W3NbSe2S2Te4 (Pm) by PET-OMat-S (machine-learned potential) (remark: doubtful: it includes the strain energy of another functional's geometry) → mixing enthalpy with respect to Pm NbW3Se4Te4 and Pm NbW3S4Te4 -0.951 meV per atom